first transition state in the aqueous cleavage of the Si-N bond of Si(OH)2-NH in the ring Si(OH)2NH(SiH2NH)3 (a cluster model of silicon nitride) by water, 3 further explicit waters, in pure water, associative path; at this point: Si-O forms by B3LYP-D4/C-PCM -> length of the Si–N bond to the leaving group 1.730 Å, modulus of the imaginary frequency ω_i 85 cm⁻¹, length of the forming Si–O bond 2.336 Å, attack angle relative to the bond to the leaving group 82 deg